crystal & space group & system & method & remark & result \\
\hline
(100) GaPt$_3$Fe surface & C2/c & 6.5 Å slab & r²SCAN+rVV10 & - & density of states within about 0.2 eV of the Fermi level 0.455 states/eV per atom; largest spin moment on one atom 3.528 μB \\
OsFrF$_6$ & R$\bar{3}$ & neutral interstitial Li, calculated in a cell of 24 atoms & r2SCAN & - & net spin moment of the cell 8 μB; largest spin moment on one atom 2.143 μB \\
IrCuAl2 & Cmme & Si substituting for Al (12-fold site), 1 in 24 & PBEsol & - & substitution energy 0.70 eV \\
Y3AgZn2 & P4/mmm & (110) surface, 7.5 Å film & WC & - & density of states within about 0.2 eV of the Fermi level 1.028 states/eV per atom \\
AlCu$_4$Au$_5$ & P4/mmm & neutral Au-on-Cu antisite (next to 1 Al, 8 Au and 5 Cu), calculated in a cell of 40 atoms & r²SCAN+SOC & - & density of states within about 0.4 eV of the Fermi level 0.278 states/eV per atom \\
Sc$_4$Si$_3$ & I$\bar{4}$3d & neutral interstitial B, 28-site supercell, μ_Si at the Si-rich limit & MS0 & doubtful: it includes the strain energy of another functional's geometry & formation energy 1.31 eV \\
Cu$_3$MoTe$_4$ & P$\bar{4}$3m & neutral native Cu interstitial, 32-atom cell, μ$_i$ = μ$_i$(pure element) & mBEEF & doubtful: it includes the strain energy of another functional's geometry & formation energy 0.70 eV \\
TiCuB & Cmcm & - & r2SCAN & - & lattice constant a 3.253 Å; lattice constant b 13.24 Å; lattice constant c 3.007 Å; density 6.269 g/cm³; mean distance to the nearest neighbour 2.115 Å; shortest distance between two atoms 1.752 Å \\
Mo2IrCo & P4/mmm & - & r2SCAN & - & lattice constant a 2.699 Å; lattice constant c 7.552 Å \\
Cd5S2Se2Te & Cm & (010) surface, 8.6 Å film & r2SCAN & - & ionization potential 6.00 eV \\
NbTaC & P3m1 & - & r2SCAN & - & density of states within about 0.4 eV of the Fermi level 0.305 states/eV per atom \\
Ga$_3$Cu$_2$NiZrSc$_2$ & Amm2 & - & PET-OMat-S (machine-learned potential) & doubtful: it relaxed to a cell whose proportions differ from the given one's by over 8% & bulk modulus 106 GPa \\
PdIn2 & I4/mcm & neutral In vacancy, 24-atom cell & MS1 & - & density of states within about 0.4 eV of the Fermi level 0.395 states/eV per atom \\
Pd$_2$SeS$_3$ & P2$_1$ & - & r2SCAN & - & volume 20.9 Å³/atom \\
Bi$_6$O$_3$GeS$_5$ & Cm & long dopant–dopant distance & LDA & doubtful: the moment doesn't fit the electron count, so bands are partly filled on this k-mesh & net spin moment of the cell 1.337 μB; largest spin moment on one atom 0.772 μB \\
V$_3$SiC & Pnma & - & PBEsol & - & density of states within about 0.4 eV of the Fermi level 0.624 states/eV per atom \\
(10$\bar{1}$0) Hf$_6$Si$_2$P surface & P$\bar{6}$2m & 12.4 Å slab & r2SCAN & - & mean distance to the nearest neighbour 2.695 Å; distance between the film's outermost nuclei 10.89 Å; shortest distance between two atoms 2.603 Å \\
(010) Li$_2$Rb$_3$I$_5$ surface & Immm & 9.1 Å slab & PBEsol & - & computed band gap 3.18 eV \\
(100) Ti$_8$Si surface & I4/mmm & 12.9 Å slab & WC & - & work function 2.89 eV \\
(100) PdRh$_2$ surface & I4/mmm & 6.7 Å slab & PBEsol & - & density of states within about 0.2 eV of the Fermi level 2.050 states/eV per atom \\
Ti5IrGa2 & I4/mmm & (100) surface, 9.0 Å film & r2SCAN & - & surface energy 1.92 J/m2 \\
Sc3RuCoGa4 & P3 & Al substituting for Ga (4-fold site), 1 in 12 & PBEsol & - & substitution energy 0.08 eV \\
Y$_2$GeCl$_2$ & P$\bar{3}$m1 & atomically thin sheet, number of layers: 1 & r²SCAN+D3(BJ) & - & formation energy -1.93 eV/atom \\
In$_5$Ag & I4/mcm & Sn substitutional on In (9-fold site), 1 out of 20 & SevenNet-l3i5 (machine-learned potential) & - & substitution energy 0.10 eV \\
Ti$_5$RbSe$_8$ & C2/m & - & LDA & - & density of states within about 0.4 eV of the Fermi level 0.713 states/eV per atom \\
(111) Pd$_2$P surface & Fm$\bar{3}$m & 9.8 Å slab & vdW-DF3-opt2 & doubtful: it includes the strain energy of another functional's geometry & surface energy 0.98 J/m2 \\
(10$\bar{1}$0) FeTaGe surface & P$\bar{6}$2m & 21.4 Å slab & r2SCAN & - & density of states within about 0.2 eV of the Fermi level 0.597 states/eV per atom; spin polarisation near the Fermi level -7.14 %; largest spin moment on one atom 2.876 μB \\
Al$_5$Zn$_2$Sr & Immm & Tl substitutional on Al (7-fold site), 1 out of 20 & r2SCAN & - & substitution energy 0.65 eV \\
MoSiC$_2$ & P$\bar{4}$m2 & neutral Si-on-Mo antisite, 32-atom cell, μ$_i$ = μ$_i$(pure element) & PBEsol & - & formation energy -1.65 eV \\
SnCd$_2$SiAs$_4$ & I$\bar{4}$2m & neutral interstitial Cu, calculated in a cell of 32 atoms & LDA & - & density of states within about 0.4 eV of the Fermi level 0.157 states/eV per atom \\
(010) InTi$_2$ surface & Cmcm & 14.4 Å slab & HSE06 & - & computed band gap 0.00 eV \\
BiTaO4 & P-1 & C substituting for O (site 2 of 8), 6.25% C & LDA & - & net spin moment of the cell 1.999 μB; largest spin moment on one atom 0.666 μB \\